First-principles data

surface obtained by adsorbing 1.7 HCl per nm² on the bare (111) face of bixbyite-structured In$_2$O$_3$, 1.78 nm² cell
functional: r2SCAN+rVV10
average Bader charge, before surface modification, on surface In atoms that receive 1 added Cl: 1.89 e
mean Bader charge of surface In bonded to 1 added Cl, after modification: 1.93 e
pre-modification average In–O back-bond distance (bonds that remain unbroken) at surface In sites that bind 1 added Cl: 2.152 Å
mean In–O back-bond length after modification, intact back bonds of surface In bonded to 1 added Cl: 2.189 Å

AlCl* on Al-terminated RuAl(100)
functional: rev-vdW-DF2
shortest bond from adsorbate Al to surface Al: 2.63 Å
minimum adsorbate–surface Cl–Al distance: 2.38 Å
r(Al–Cl) within the adsorbate: 2.43 Å

the gas-phase dissociation GaFBr2⁻ → GaBr2⁻ + F
functional: ωB97M-V//ωB97X-D3(BJ)
remark: not checked against measurements
0 K dissociation energy: 3.88 eV

gas-phase dissociative electron attachment e⁻ + CrO2H(OiPr) → Cr(O)H(OiPr)⁻ + O
functional: ωB97M-V//ωB97X-D3(BJ)
remark: not checked against measurements; the double hybrid and the other functionals disagree
E$_{th}$ (thermochemical, 0 K): 2.59 eV

potassium–gold neutral-atom pair in isolation, lowest electronic state found, spin-unrestricted
functional: scalar-relativistic r2SCAN
⟨S²⟩ value at R = 0.7 Å: 0.00
⟨S²⟩ value at R = 0.8 Å: 0.00
⟨S²⟩ value at R = 0.9 Å: 0.00
⟨S²⟩ value at R = 1 Å: 0.00
⟨S²⟩ value at R = 1.1 Å: 0.00
⟨S²⟩ value at R = 1.2 Å: 0.00

underdense amorphous InGaZnO$_4$ of density 5.24 g/cm³, O atom (bonded to 2 Ga and 1 Zn; 3.94 Å from the defect) at an O vacancy holding two H (charge +2; as one H on metal and a hydroxyl; the missing O was bonded to 2 In and 2 Zn; nearest metals Zn at 1.9 Å, Zn at 2.0 Å, In at 2.3 Å, In at 2.7 Å and Ga at 3.5 Å)
functional: HSE06 on r2SCAN geometries
remark: such values missed their lab check; a learned potential made the glass
¹⁷O quadrupole coupling C_Q (eQV_zz/h): 5.95 MHz

Sr-doped polar orthorhombic ZrO$_2$ (Pca2₁) with Sr on 3.12% of cation sites and charge-compensating vacancies on 1.56% of O sites, (001) film at +2% biaxial strain, one quasi-random Zr31SrO63 cell, uniform polarization reversal with oxygen crossing the cation planes, through Pbcm
functional: LDA
remark: not checked against measurements
polarisation switching barrier: 126.7 meV per formula unit
relative energy of the reversed state (initial state = 0, dopants not redistributed): -0.1 meV per formula unit
P$_s$ along c (ΔP/2): 65.9 μC/cm2

Mo(110)-(2×1)-O (θ = 1/2, 3-fold hollow sites), Al atom (bonded to O and 2 C, and to O of the surface) of intact adsorbed AlMe2(OiPr), coverage 0.89 per nm²
functional: PBEsol ΔSCF on r2SCAN+rVV10 geometries
remark: not checked against measurements; at best metastable, as a reacted form is lower
core-level Al 2p3/2 binding-energy shift (relative to Al bonded to O and 2 C in gaseous AlMe2(OiPr), after adding the adsorbate-free surface's work function): -1.13 eV

Sr interstitial in a-InGaZnO$_4$, Fermi level at mid-gap
functional: r2SCAN+rVV10 on r2SCAN geometries
remark: not checked against measurements; a learned potential made the glass
energetically favoured charge state: 2 e

0.25 ML O(hcp)/Ru(0001)-(2×2), surface Ru atom (bonded to O and 9 Ru, and to C of the adsorbate; 1.0 Å below the adsorbate-free surface's top heavy atom) beside the adsorbed product of the step Ru(EtCp)2 → C14H17Ru* + H* (Ru(EtCp)2 dissociates at a C-H bond of an ethyl's CH3), coverage 0.99 per nm²
functional: PBEsol ΔSCF on r2SCAN+rVV10 geometries
remark: its lab check passed, but had no case like this; the product may have lower forms
Fermi-referenced Ru 3d5/2 XPS binding energy calibrated to a single measured peak: 280.18 eV
ΔE$_B$(Ru 3d5/2) relative to the substrate line: 0.18 eV

layered hexagonal (held flat) ZnO with Mg on 4.17% of the cation sites, stress-free, one quasi-random Zn46Mg2O48 cell
functional: r2SCAN+rVV10
remark: not checked against measurements
cell parameter a: 3.416 Å
lattice constant c: 4.431 Å

NiSi [Pnma], Cl interstitial migration, at rest Cl takes a site of Si and pushes that atom out, in the fastest direction, along [010]
functional: PBEsol + harmonic transition-state theory on rescaled r2SCAN geometries and vibrations
remark: not checked against measurements; the small cell strains the interstitial, raising its energy; the small cell strains the saddle, raising its energy; one saddle of the network is mostly a move of host atoms, with an assumed prefactor; an unconverged hop may be higher; a lower path may have been missed; most of the impurity would be trapped at vacancies, so a measured diffusivity would be lower; reaching this path from the most stable site may cost more
log10 of the diffusion coefficient in m²/s at 100 °C: -25.6
log10 of the diffusion coefficient in m²/s at 400 °C: -17.3
log10 of the diffusion coefficient in m²/s at 800 °C: -13.5
effective activation energy of diffusivity, −k$_B$ d(ln D)/d(1/T), at 400 °C: 1.38 eV
log10 of the diffusion pre-exponential factor D$_0$ (m²/s) at 400 °C: -7.0

non-crystalline In–Ga–Zn oxide with [In]:[Ga]:[Zn] = 4:1:1, O atom (bonded to 2 In and 2 Zn; 2.87 Å from the defect) at an O vacancy holding one H (charge -1; as H on metal; the missing O was bonded to 3 In and 1 Zn; nearest metals Ga at 1.7 Å, In at 1.7 Å, In at 2.5 Å, In at 2.9 Å and Zn at 3.2 Å)
functional: r2SCAN
remark: not checked against measurements; a learned potential made the glass; metals trap two of the electrons, and in HSE06 such forms are almost never as stable as charge +1; without the cell's charged background, about 0.2 eV higher per unit of positive charge; with the core hole its sign may differ
initial-state ΔBE(O 1s) vs. the O mean in the defect-free film: -0.36 eV
O 1s binding energy shift without final-state effects, relative to the same atom in the absence of the defect: 0.09 eV

H$_2$S on hydroxylated wurtzite ZnO (10$\bar{1}$0) with 3.0 on-top OH, 3.0 bridging OH and 3.0 co-adsorbed H$_2$O molecules per nm², coverage 0.75 per nm², intact
functional: rev-vdW-DF2//r2SCAN+rVV10
remark: not checked against measurements; at best metastable, as a reacted form is lower in r2SCAN+rVV10
ΔE$_{ads}$ (negative means binding): -0.32 eV

reaction (MeCp)* → cyclo[C(CH2)CHCHCHCH]* + H* on Sc/Si-terminated ScSi(010) (axes c < a < b)
functional: harmonic transition-state theory on RPBE//rev-vdW-DF2
log10(k$_f$/s⁻¹) at 200 °C: 3.1
log10(k$_f$/s⁻¹) at 300 °C: 4.8
log10(k$_f$/s⁻¹) at 400 °C: 6.1
base-10 logarithm of the per-site reverse rate constant in s⁻¹ at 300 °C and unit coverages: 3.8

isolated slab with 10 metal-atom layers built from bulk P42/nmc ZrO$_2$ in the (101) orientation, indexed on a 3.6 × 3.6 × 5.2 Å cell, bare
functional: r2SCAN on r2SCAN+rVV10 geometries
remark: not checked against measurements
specific surface energy (mean of both faces): 1.24 J m-2
energy above the bulk monoclinic (P21/c) polymorph: 255.3 meV per cation
parent-crystal ΔE vs. bulk monoclinic (P21/c): 79.8 meV per cation
magnitude of the vacuum-level step across the film: 0.00 eV

gas-phase dissociative electron attachment e⁻ + Se(OH)(OEt) → Se(OEt) + OH⁻
functional: r2SCAN-D4//ωB97X-D3(BJ)
remark: not checked against measurements
E$_{th}$ (thermochemical, 0 K): 1.16 eV

Si at the Mo(110)/TiN(111) coincidence interface with Ti-terminated TiN, one solute atom per 0.98 nm², matched at 14:13 surface cells, rotated by 0.8°, TiN strained by 0.2% and -2.7%
functional: r2SCAN
remark: not checked against measurements; an idealized interface, with no sites tried inside the TiN
solute segregation energy to the free TiN fracture surface relative to a substitutional site in bulk Mo (negative if bound): 0.10 eV

transition state of the gas-phase reaction Hf(CH3O)3Cp + SiH3NHSiH3 → Hf(N(SiH3)2)(CH3O)3 + CpH, singlet path; second reactant: a molecular model of an imide bridge; surface modeled: silicon nitride
functional: ωB97X-D3(BJ)
length of the forming H–C bond: 1.34 Å
H–C Mayer bond order (forming bond): 0.57

SrRuO$_3$/t-PbZr$_{0.5}$Ti$_{0.5}$O$_3$ (P4mm)/SrRuO$_3$ (001) junction with RuO$_2$-terminated electrodes at zero bias (short circuit), 17 cation planes thick, ending in PbO, ordered alloy, cubic perovskite SrRuO3 strained to fit the film, abrupt single-domain model, planes counted from the interface that the polarization points away from
functional: r2SCAN+rVV10
remark: not checked against measurements
out-of-plane polar cation–anion displacement in cation layer 1: 0.36 Å
out-of-plane polar cation–anion displacement in cation layer 2: 0.32 Å
out-of-plane polar cation–anion displacement in cation layer 3: 0.42 Å
out-of-plane polar cation–anion displacement in cation layer 4: 0.32 Å
out-of-plane polar cation–anion displacement in cation layer 5: 0.43 Å
out-of-plane polar cation–anion displacement in cation layer 6: 0.32 Å

gas-phase silyl group transfer between MoOF$_4$ and SiH$_4$ producing MoO(SiH$_3$)F$_3$ and HF
functional: CCSD(T)//ωB97X-D3(BJ)
remark: not checked against measurements
enthalpy of reaction at 298 K: 84.1 kJ mol⁻¹

a-GaZnO (Ga:Zn = 5:1), Zn atom (neighbours O at 1.96, 1.97, 2.01 and 2.16 Å; nearest metal Zn at 2.86 Å; 5.07 Å from the defect) at an O vacancy holding two H (charge +1; as one H on metal and a hydroxyl; the missing O was bonded to 3 Ga; nearest metals Ga at 1.8 Å, Ga at 1.9 Å, Ga at 2.3 Å, Zn at 2.8 Å and Ga at 3.0 Å)
functional: r2SCAN
remark: a learned potential made the glass; this form is never the stable one in HSE06
s-projected atomic spin population (PAW sphere): 0.004 electrons
atomic p spin population (PAW sphere): 0.002 electrons
d contribution to the atomic spin moment inside the PAW sphere: 0.001 electrons

clean (110) surface of tungsten, MoO2Cl2 adsorbed on a full inhibitor layer of bis(dimethylamino)dimethylsilane (bound by SiMe2(NMe2)2 → SiC4H12N* + C2H6N*; 1.3 per nm²), less one molecule per cell,, 1.48 nm² cell, gas at 10 Pa
functional: transition-state theory on optB88-vdW//r2SCAN+rVV10
remark: not checked against measurements; with estimated vibrations
base-10 logarithm of the equilibrium fractional coverage of the intact adsorbate at 400 °C, without reactions: 0.0

bare Cu(110) following oxygen adsorption, 2.8 × 10¹⁴ cm⁻² O added, removal of one surface atom as CuO(g), 0.72 nm² cell
functional: r2SCAN+rVV10
remark: not checked against measurements; a rebuilt layer, which a real surface needn't reach; an upper bound
lowest removal energy found among the sites, with any ligands supplied by the surface: 6.44 eV

amorphous In-Ga oxide (In:Ga = 1:1), O atom (bonded to 1 In and 2 Ga; 3.08 Å from the defect) at an O vacancy (charge 0; the missing O was bonded to 1 In and 2 Ga; nearest metals Ga at 1.5 Å, Ga at 1.6 Å, In at 2.3 Å, In at 3.5 Å and Ga at 3.6 Å)
functional: HSE06 on r2SCAN geometries
remark: such values missed their lab check; a learned potential made the glass; includes a lasting rearrangement of the glass
¹⁷O quadrupole coupling C_Q (eQV_zz/h): 5.08 MHz

polycrystalline L12 Al3Sc interconnect line with no liner, trench twice as deep as wide, 295 K, diffuse walls, grains as long as the conductor is wide
functional: PBEsol + a Boltzmann-Landauer line model
remark: not checked against measurements; some of the line model's inputs missed their lab checks; the grain boundaries' resistance may depend on the cell
linear resistance (R per unit length) of the line in a 8 nm wide trench: 3200 Ω/μm
linear resistance (R per unit length) of the line in a 10 nm wide trench: 1700 Ω/μm
linear resistance (R per unit length) of the line in a 15 nm wide trench: 548 Ω/μm
linear resistance (R per unit length) of the line in a 20 nm wide trench: 250 Ω/μm
linear resistance (R per unit length) of the line in a 50 nm wide trench: 23.2 Ω/μm

beta-Si3N4 [P63/m], vacancy of Si next to interstitial O, charge -3, spin 1/2, about Cs symmetry, nucleus: N with 2 Si at 1.61 to 1.62 Å, 2.71 Å from the atom with the most spin, mean of 2 alike
functional: r2SCAN on HSE06 geometries
C$_Q$(¹⁴N): 0.97 MHz
local spin population from Voronoi analysis: 0.023 electrons

gas-phase dissociation Cu(hfac)⁺ → Cu + hfac⁺ (rearranged), hfac: hexafluoroacetylacetonato
functional: ωB97M-V//ωB97X-D3(BJ)
remark: not checked against measurements; the double hybrid and the other functionals disagree
0 K dissociation energy: 4.85 eV

Mo_2 cluster on NH$_2$/H-terminated Si(100)-(2×1) (one NH$_2$ and one H per dimer, all NH$_2$ on the same side of the dimer row), lowest form found, including any reaction with the surface
functional: rev-vdW-DF2
remark: the same calculation in r2SCAN+rVV10 missed its lab check; may include a change of the surface itself; an atom lies within the surface; includes the cost of raising sunken adatoms to the surface; it reacts with the surface, and a lower structure may well be missing
cluster binding energy per atom vs. separated adatoms on the surface (positive = bound): 0.56 eV

ZB AsGa, vacancy–O complex (VGa–OAs), in its lowest form at each charge
functional: HSE06
P$_{min}$ (q = 0), lowest principal value of the elastic dipole tensor P$_{ij}$ (P > 0 for expansion): -18.4 eV
middle principal value of the elastic dipole tensor P$_{ij}$ at q = 0 (positive = expands the crystal): -18.4 eV
largest eigenvalue of the defect force-dipole tensor at charge 0 (positive when the defect expands the lattice): -1.6 eV

reaction Al(CH3CH(CH2)CH3)(EtCp)* → Al(CH3CH(CH2)CH3)* + (EtCp)* on Al/Ni-terminated NiAl(110)
functional: r2SCAN+rVV10//rev-vdW-DF2
remark: the same calculation in rev-vdW-DF2 missed its lab check
activation barrier relative to the adsorbed reactant: 0.25 eV

wurtzite GaN, vacancy–Mn complex (VGa–MnGa), net spin 1 μB at charge +2 and 2 μB at charge +1
functional: HISS
remark: the spin is unsure; may be a broken-symmetry spin state; such values missed their lab check
E$_{em}$ for electron capture at q = +2 (vertical, if radiative): 2.27 eV
E$_{opt}$ (vertical), electron photoionization to the conduction band from charge +1: 3.77 eV
vertical optical emission energy, defect to valence band, charge +1 before capture: 0.29 eV
optical ionization energy (vertical) for hole detrapping from charge +2: 1.78 eV